Computed values

4H-SiC, vanadium replacing silicon adjacent to phosphorus replacing silicon, 4H polytype, charge +1, spin 1/2, on the quasi-cubic site of Si and the quasi-cubic site of Si, about C1 symmetry, nucleus: Si with 4 C at 1.88 to 1.90 Å, 3.13 Å from the atom with the most spin, mean of 2 alike by PBEsol on HSE06 geometries (remark: the isotropic part lacks core polarization) → ²⁹Si a_iso -25.2 MHz, anisotropic part b of the silicon-29 hyperfine interaction (where A∥ = a + 2b) -1.19 MHz